When Cd2Hg [No. 139] is calculated with DFT (r2SCAN), the bulk modulus B_0 is 49 GPa.
We ran DFT (r2SCAN) on Sr3PtSn3 [Imm2] and found that its bulk modulus B_0 is 41 GPa.
When Ga2V6H [No. 115] is calculated with DFT (r2SCAN), the bulk modulus B_0 is 130 GPa.
When CrB-type ScSi is calculated with DFT (r2SCAN), the bulk modulus B_0 is 107 GPa.
We ran DFT (r2SCAN) on SnTi3 [No. 221] and found that its bulk modulus B_0 is 109 GPa.
When NiSb2O6 [No. 136] is calculated with DFT (r2SCAN), the bulk modulus B_0 is 203 GPa.
We ran DFT (r2SCAN) on CuSc2Se4 [Fd-3m] and found that its bulk modulus B_0 is 69 GPa.
We ran DFT (r2SCAN) on ZnCoZr [No. 74] and found that its bulk modulus B_0 is 123 GPa.
When ordered CdTe0.5Se0.5 [No. 115] is calculated with r2SCAN+rVV10, the bulk modulus B_0 is 48 GPa.
When Cd3Na2F8 [No. 166] is calculated with DFT (r2SCAN), the bulk modulus B_0 is 41 GPa.
When RbYSe2O6 [No. 62] is calculated with DFT (r2SCAN), the bulk modulus B_0 is 29 GPa.
When Sc2CdO4 [No. 62] is calculated with DFT (r2SCAN), the bulk modulus B_0 is 154 GPa.